crystal	symmetry	system	method	remark	result
ordered Ge0.5Si2Sn0.5C2	Imm2, #44	+3% biaxial strain in (001), no Poisson relaxation	DFT-PBEsol	doubtful	total energy per atom referenced to zero strain 24.14 meV/atom
hcp copper	-	(0001)-plane biaxial strain: +1.6%	GFN1-xTB (tight binding)	-	total energy per atom referenced to zero strain 2.123 meV/atom; avg. in-plane stress (+ = tension) 1.598 GPa
RhCoPt2	C2/m, #12	uniaxially strained by -1% along [001]	SevenNet-l3i5 (machine-learned potential)	-	total energy per atom referenced to zero strain 0.878 meV/atom; uniaxial stress (tension positive) -1.933 GPa
zinc-blende ZnSe	-	(001)-plane biaxial strain: -3%	DFT-PBE	-	total energy per atom referenced to zero strain 10.65 meV/atom; avg. in-plane stress (+ = tension) -2.429 GPa
wurtzite aluminium antimonide	-	uniaxially strained by -2.25% along [0001]	DFT-r2SCAN	-	total energy per atom referenced to zero strain 5.277 meV/atom; uniaxial stress (tension positive) -2.532 GPa
SnSiGe2	R3m	+1.6% uniaxial strain along [0001], other dimensions held	PET-MAD-S 1.6 (machine-learned potential)	-	total energy per atom referenced to zero strain 2.396 meV/atom; uniaxial stress (tension positive) 1.895 GPa
ordered Hf0.5Zr0.5NiSi2	Pm, #6	+3% biaxial strain in (001), no Poisson relaxation	DFT (LDA)	doubtful	total energy per atom referenced to zero strain 28.37 meV/atom
ZnGeCSe	I212121, #24	(100)-plane biaxial strain: +4.5%	SevenNet-l3i5 (machine-learned potential)	-	total energy per atom referenced to zero strain 22.14 meV/atom; avg. in-plane stress (+ = tension) 4.371 GPa
Mg5Zn2O7	R-3m, #166	+4.5% [11-20] uniaxial strain, lateral dimensions fixed	DFT-PBEsol	-	total energy per atom referenced to zero strain 16.90 meV/atom; uniaxial stress (tension positive) 12.52 GPa
cubic lanthanum aluminium oxide	-	(110)-plane biaxial strain: -3%	SCAN	-	total energy per atom referenced to zero strain 32.01 meV/atom; avg. in-plane stress (+ = tension) -16.29 GPa
ZrSnAs2I2	P2/m, #10	+3% biaxial strain in (100), no Poisson relaxation	PBE+D3(BJ)	doubtful	total energy per atom referenced to zero strain 8.535 meV/atom
ordered Sn0.5Ge0.5S0.5Te0.5	Cm, #8	uniaxially strained by -3% along [010]	DFT-PBEsol	doubtful: this method may have relaxed the cell to another structure than the given one	total energy per atom referenced to zero strain 4.676 meV/atom; uniaxial stress (tension positive) -1.893 GPa
ZrSn2PtSe8	C2/m, #12	+1.5% shear deformation between [001] and [010]	PET-OMat-S (machine-learned potential)	-	total energy per atom referenced to zero strain 0.230 meV/atom; shearing stress (τ) 0.192 GPa
forsterite (Mg2SiO4)	Pnma	-0.75% uniaxial strain along [100]	rigid-ion Morse (force field)	-	total energy per atom referenced to zero strain 0.267 meV/atom; uniaxial stress (tension positive) -1.107 GPa
Cu2CdSnO4	C2/m, #12	(100)-plane biaxial strain: -2.4%	PBE+D3	-	total energy per atom referenced to zero strain 8.360 meV/atom; avg. in-plane stress (+ = tension) -4.008 GPa
ordered Hf0.25Ti0.25Zr0.5O2	P-42m, #111	uniaxially strained by -3% along [001]	DFT-PBEsol	-	total energy per atom referenced to zero strain 10.68 meV/atom; uniaxial stress (tension positive) -10.87 GPa
ordered Ta0.5Nb0.5As	Imm2, #44	(100)-plane biaxial strain: +1.6%	MACE-MPA-0+D3(BJ) (machine-learned potential)	-	total energy per atom referenced to zero strain 8.653 meV/atom; avg. in-plane stress (+ = tension) 4.973 GPa
w-boron nitride	P63mc, #186	uniaxially strained by -2.4% along [11-20]	GFN1-xTB (tight binding)	-	total energy per atom referenced to zero strain 9.671 meV/atom; uniaxial stress (tension positive) -22.25 GPa
ordered Bi2PTe2.5Se0.5	P3m1, #156	(10-10)-plane biaxial strain: -1%	optB88-vdW	-	total energy per atom referenced to zero strain 1.522 meV/atom; avg. in-plane stress (+ = tension) -0.738 GPa
TaNb3O8	Pmmm	+1.5% biaxial strain in the (001) plane	MACE-MPA-0 (machine-learned potential)	-	total energy per atom referenced to zero strain 6.711 meV/atom; avg. in-plane stress (+ = tension) 5.634 GPa
W2TeO9	P4/mmm	-2% biaxial strain in the (001) plane	PET-OMAD-S (machine-learned potential)	-	total energy per atom referenced to zero strain 21.48 meV/atom; avg. in-plane stress (+ = tension) -12.94 GPa
Bi4O4TeSe	Cmmm, #65	uniaxially strained by +2% along [010]	DFT-PBEsol	-	total energy per atom referenced to zero strain 1.974 meV/atom; uniaxial stress (tension positive) 1.800 GPa
CdSn2O3	C2/m, #12	uniaxially strained by -1.2% along [010]	PET-OMAD-S (machine-learned potential)	-	total energy per atom referenced to zero strain 1.105 meV/atom; uniaxial stress (tension positive) -1.696 GPa
Fe7CoNi6	P4/mmm, #123	uniaxially strained by +1.2% along [001]	MEAM (force field)	-	total energy per atom referenced to zero strain 1.136 meV/atom; uniaxial stress (tension positive) 2.684 GPa
rock-salt lanthanum monophosphide	Fm-3m, #225	(001)-plane biaxial strain: +1.2%	PET-OMat-S (machine-learned potential)	-	total energy per atom referenced to zero strain 4.016 meV/atom; avg. in-plane stress (+ = tension) 1.903 GPa
Zn6WTeN8	Pm, #6	+2.4% [001] uniaxial strain, lateral dimensions fixed	DFT-PBEsol	-	total energy per atom referenced to zero strain 5.140 meV/atom; uniaxial stress (tension positive) 5.711 GPa
Ge3SSeTe	Cm, #8	+2.4% [001] uniaxial strain, lateral dimensions fixed	DFT-PBE	-	total energy per atom referenced to zero strain 1.915 meV/atom; uniaxial stress (tension positive) 0.976 GPa
ordered Hf0.5Zr0.5C	P4/mmm, #123	+1% [001] uniaxial strain, lateral dimensions fixed	SevenNet-0 (machine-learned potential)	-	total energy per atom referenced to zero strain 2.035 meV/atom; uniaxial stress (tension positive) 4.968 GPa
CdNiSe2	R3m, #160	(0001)-plane biaxial strain: -0.8%	PET-OMat-S (machine-learned potential)	-	total energy per atom referenced to zero strain 0.683 meV/atom; avg. in-plane stress (+ = tension) -0.394 GPa
Cr3FeO6	R3	-3% biaxial strain in the (0001) plane	DFT-PBE	doubtful	total energy per atom referenced to zero strain 15.79 meV/atom
TiMoCoAu	P4mm	+0.8% biaxial strain in the (001) plane	PET-OMAD-S (machine-learned potential)	-	total energy per atom referenced to zero strain 1.799 meV/atom; avg. in-plane stress (+ = tension) 2.509 GPa
PdCoO2 delafossite	-	uniaxially strained by -1.5% along [11-20]	PET-OMat-S (machine-learned potential)	-	total energy per atom referenced to zero strain 1.801 meV/atom; uniaxial stress (tension positive) -3.587 GPa